Calculations on the (001) surface of NiSO4 (space group Cmcm) (ending in half a plane of Ni over O, from the bulk band edges) with r2SCAN+U yield an electron affinity of 2.95 eV.
Calculations on a (001) slab of SrSn2Se3 (space group Immm) (terminated by half a layer of SrSe over SnSe, from the bulk band edges) with r2SCAN+rVV10 yield an electron affinity of 2.22 eV.
With r²SCAN, we obtain for the (10-1) surface of Bi2S6O21 (space group P-1) (ending in O over O (out of S2O2), O, O, S2O (out of S2O2) and 2 O, from the bulk band edges) an electron affinity of 3.93 eV.
With HSE06, we obtain for a (12-30) slab of AcCl3 (actinium chloride) (space group P63/m) (terminated by Cl over Cl, Ac and 2 Cl, from the bulk band edges) an electron affinity of 2.35 eV.